Simulation summary

Task: estimate the WC result for an AlCuH4(100) slab (Cmmm) (slab thickness = 5.9 Å).
Answer: computed minimum direct energy gap 0.807 eV

Q: What does r²SCAN give for GaIn3O6 (R3) (remark: doubtful: it includes the strain energy of another functional's geometry)?
A: The ΔE_f is -1.90 eV per atom.

Q: What does PET-OMat-S (machine-learned potential) give for Y2AlN3 (Immm)?
A: The cell volume per atom is 12.9 Å3/atom.

Q: What does PBE give for V_O[0] (site 2 of 4) in magnesium gallate (MgGa2O4) (R3m) (28 atoms per supercell, pure elements as reference) (remark: doubtful: it includes the strain energy of another functional's geometry)?
A: The defect formation energy is 5.24 eV.

Q: What does MEAM (force field) give for a face-centered cubic copper(110) slab (slab thickness = 14.2 Å)?
A: The surface formation energy is 1.41 J/m^2.
When Cu (Fm-3m) is measured, the mean surface energy is 1.65 J/m².

Task: estimate the PBEsol result for zinc zirconate (ZnZrO3) (R3c).
Answer: lattice constant a 5.293 Å, lattice constant c 14.36 Å, density 5.852 g cm⁻³, mean nearest-neighbour (NN) spacing 2.012 Å and average bond length from Zr to its 6 closest atoms 2.103 Å

Q: What does revPBE give for GeSb2Se4 (R3m) (remark: doubtful: the gap is so narrow that the bands may be inverted)?
A: The average electron effective mass is 0.17 m0.

Task: estimate the PBE+D3(BJ) result for a sheet of 6R-tantalum disulfide (1L).
Answer: mean nearest-neighbour (NN) spacing 2.472 Å, thickness d from the bottommost to the topmost atom 3.135 Å and lattice constant a 3.312 Å